We ran r²SCAN ΔSCF on Al incorporated on the Sn sublattice neighboring Nb incorporated on the Sn sublattice in cassiterite (SnO2) (charge 0, atom: Nb with 6 O at 1.93 to 2.08 Å, part of the defect) (remark: such values missed their lab check, which had only other elements) and found that its Nb 3d binding energy minus that of niobium substituting for tin in charge state +1 is -0.45 eV, its initial-state term of ΔEB(Nb 3d) (reference: Nb on the Sn site, defect charge +1) is -0.49 eV and its core-hole screening contribution to the Nb 3d binding-energy shift with respect to substitutional Nb_Sn with charge +1 is 0.04 eV.